DFT results

Formula	Space group	Case	Functional	Remark	Result
the reaction SiHN(C(CH3)(NCH3))(CH3)* → Me-amd* + SiH* on Si-terminated IrSi(011) (axes b < a < c)	-	Me-amd: N,N'-dimethylacetamidinate	rev-vdW-DF2	this method missed its lab check; the saddle has no imaginary mode on a rigid slab	activation barrier from the adsorbed reactant 0.80 eV
wurtzite Al0.67Sc0.33N:O with 12.5% anion-site substitution and 4.17% of cation sites vacant for charge compensation	-	stress-free, one quasi-random Al30Sc16N42O6 cell	DFT (r2SCAN)	-	static permittivity perpendicular to c (at fixed strain) 9.09; static permittivity along c (at fixed strain) 12.95
Mg1 O1	-	Mn(Mg), charge +2, 3 unpaired electrons	DFT (r2SCAN)	-	on-site force constant of Mn (in any direction) 28.7 eV/Å²
h-BN	P63/mmc	interstitial Co	DD-RSH-CAM	a lower state may be missing; this method missed its lab check on levels	emission width at 300 K (electron capture at charge +2) 0.56 eV